Calculated properties

With GGA-PBE, we obtain for orthorhombic Ta$_{3}$Mn$_{3}$Sb$_{2}$ (Pmm2) a unit cell dimension a of 5.076 angstrom, a lattice constant b of 5.208 angstrom and a unit cell dimension c of 5.044 angstrom.